Calculated properties

ordered HgSe₀.₄Te₀.₆ (I-4m2) by PBEsol => computed band gap 0.00 eV
MgLa₂Y (P4mm), under biaxial strain of -0.8% in the (001) plane by r2SCAN => computed band gap 0.00 eV
ZnGa₂SiN₄ (I-42m) by HSE06 => computed band gap 3.98 eV
Sr₂SeF₂ (I4/mmm), in the Ba₂SeF₂ lattice by ωB97X => computed band gap 6.98 eV
ordered PbMgS₀.₅TeSe₀.₅ (Amm2) by HSE06 => computed band gap 0.33 eV
Ca₂BiSbO₆ (R-3), in the Ba₂BiSbO₆ lattice by HSE06 => computed band gap 3.32 eV
RbSe₃Br (R3m) by PBEsol+D3(BJ) => computed band gap 0.97 eV
Na₂CdSiSe₂Te₂ (C2), in the Ag₂CdSiSe₂Te₂ lattice by HISS+SOC => computed band gap 2.34 eV